When AsCoO4 [C2/m] is calculated with LDA+U, the electron band mass is 1.04 m0.

We ran LAK on MgO3Si [C2/m] and found that its electron band mass is 0.44 m0.

We ran r²SCAN on Cu2CdGeS3Se [Cm] and found that its electron band mass is 0.11 m0.

We ran HSE on Al4C2SSe [I-4] and found that its electron band mass is 0.31 m0.

We ran DFT-LDA on GaScAl3N5 [P1] and found that its electron band mass is 0.71 m0.

When Cl6Cs2IrLi [Fm-3m] is calculated with GGA-PBEsol, the electron band mass is 0.76 m0.

We ran HSE on Ag3KSe4Sn [P-43m] and found that its electron band mass is 0.28 m0.

When GeNa2PbSe3Te [Cm] is calculated with r²SCAN, the electron band mass is 0.41 m0.

When HgMg2Se2Te2Zn [Pmm2] is calculated with mBEEF, the electron band mass is 0.15 m0.

We ran SCAN+rVV10 on LiRbK2OI2 [I4mm] and found that its electron band mass is 0.37 m0.

We ran AM05 on Cd3SnTe4 [I-42m] and found that its electron band mass is 0.25 m0.

We ran r²SCAN on CaO6WZn2 [R3] (remark: doubtful) and found that its electron band mass is 1.63 m0.